{"formula": "reduced-density amorphous InGaZnO4 (ρ = 5.24 g cm⁻³)", "case": "O atom (of a hydroxyl; neighbours Zn at 2.03 Å (which has 4 O), Zn at 2.08 Å (4 O), Zn at 2.10 Å (4 O); H at 0.966 Å; 0.97 Å from the defect) at interstitial H (charge +1; as a hydroxyl; nearest metals Zn at 2.7 Å, Zn at 2.7 Å, Zn at 2.7 Å, Zn at 3.5 Å and In at 3.8 Å)", "xc": "r2SCAN with half a core hole", "remark": "such values missed their lab check; a learned potential made the glass", "oxygen K-edge absorption threshold shift ΔE relative to the same atom in the absence of the defect [eV]": 2.92, "change in oxygen K-edge X-ray absorption centroid energy from that of the same atom without the defect [eV]": 1.64}
{"formula": "amorphous In-Ga mixed oxide with a molar In-to-Ga ratio of 2:1", "case": "O atom (neighbours Ga at 2.07 Å (which has 6 O), In at 2.11 Å (6 O), In at 2.14 Å (6 O), In at 2.42 Å (7 O); 3.67 Å from the defect) at an O vacancy (charge +2; the missing O was bonded to 2 In and 2 Ga; nearest metals In at 1.8 Å, Ga at 2.1 Å, In at 2.2 Å, Ga at 2.6 Å and Ga at 3.4 Å)", "xc": "r2SCAN with a full core hole", "remark": "such values missed their lab check; a learned potential made the glass; includes a lasting rearrangement of the glass", "oxygen K-edge absorption threshold shift ΔE relative to the same atom in the absence of the defect [eV]": 0.30, "change in oxygen K-edge X-ray absorption centroid energy from that of the same atom without the defect [eV]": -0.13}
{"formula": "amorphous In-Ga mixed oxide with a molar In-to-Ga ratio of 1:2", "case": "O atom (neighbours Ga at 1.82 Å (which has 4 O), Ga at 1.84 Å (4 O); 3.78 Å from the defect) at an O vacancy (charge 0; the missing O was bonded to 2 In and 1 Ga; nearest metals In at 1.6 Å, Ga at 1.8 Å, In at 2.7 Å, Ga at 3.0 Å and Ga at 3.3 Å)", "xc": "LAK with a full core hole on r2SCAN geometries", "remark": "such values missed their lab check; a learned potential made the glass", "oxygen K-edge absorption threshold shift ΔE relative to the same atom in the absence of the defect [eV]": -0.31, "change in oxygen K-edge X-ray absorption centroid energy from that of the same atom without the defect [eV]": -0.20}
{"formula": "amorphous In-Ga-Zn oxide (In:Ga:Zn = 4:1:1)", "case": "O atom (of a hydroxyl; neighbours In at 2.28 Å (which has 6 O), In at 2.41 Å (6 O), In at 2.48 Å (6 O); H at 0.965 Å; 0.97 Å from the defect) at interstitial H (charge +1; as a hydroxyl; nearest metals In at 2.7 Å, Zn at 2.7 Å, Zn at 2.8 Å, In at 2.8 Å and In at 2.9 Å)", "xc": "r2SCAN with half a core hole", "remark": "such values missed their lab check; a learned potential made the glass", "oxygen K-edge absorption threshold shift ΔE relative to the same atom in the absence of the defect [eV]": 2.27, "change in oxygen K-edge X-ray absorption centroid energy from that of the same atom without the defect [eV]": 1.56}